Computed values

Crystal & Space group & Case & Theory & Remark & Result \\
\hline
SnPd$_{5}$Y & P4/mmm, tetragonal & - & PET-OMAD-S (machine-learned potential) & - & volume 17.6 Å³ per atom \\
Sc2CuAgSe4 & Cm & at 6 GPa & HSE06 & - & computed band gap 1.54 eV \\
SnPb$_{5}$S$_{6}$ & C2/m, monoclinic & - & r²SCAN & - & energy of formation -0.64 eV per atom \\
MnRb$_{2}$Cl$_{5}$Br & I4mm, tetragonal & - & PBEsol+U & doubtful & hole mass (harmonic mean over directions) 1.266 m_e \\
ZnPtZr$_{4}$ & Cmmm, orthorhombic & - & HSE06 & without LO-TO splitting & top optical phonon 225 cm⁻¹ \\
tungsten dinitride (WN$_{2}$) & P$\bar{6}$m2, hexagonal & under biaxial strain of +1.2% in the (10$\bar{1}$0) plane & r2SCAN+SOC & - & computed smallest direct gap 1.079 eV \\
Ga$_{2}$AgRh$_{3}$ & P2/m, monoclinic & - & GGA-PBEsol & doubtful: it relaxed to a cell whose proportions differ from the given one's by over 8% & bulk modulus 203 GPa \\
AlLuO$_6$Y$_2$ & R$\bar{3}$ & +1% equibiaxial strain in (10$\bar{1}$0) & SevenNet-l3i5+D3(BJ) (machine-learned potential) & - & volume 12.2 Å³ per atom \\
SbAsP$_{6}$ & R3, rhombohedral & - & BLYP+D3(BJ)+SOC & without LO-TO splitting & top optical phonon 386 cm⁻¹ \\
ZnMg$_{2}$N$_{2}$ & I4/mmm, tetragonal & under biaxial strain of -2.4% in the (100) plane & GGA-PBEsol & - & energy relative to the unstrained cell 16.27 meV/atom; mean in-plane stress, positive in tension -9.002 GPa \\
Al$_{5}$N$_{4}$As & I$\bar{4}$m2, tetragonal & - & PET-OMAD-S (machine-learned potential) & without LO-TO splitting & top optical phonon 727 cm⁻¹ \\
CuAu$_{5}$ & P4/mmm, tetragonal & - & r²SCAN & - & density of states within about 0.2 eV of the Fermi level 0.258 states/eV per atom \\